Simulation summary

crystal, symmetry, method, bulk modulus [GPa]
Ag3Bi, Pm-3m, WC, 92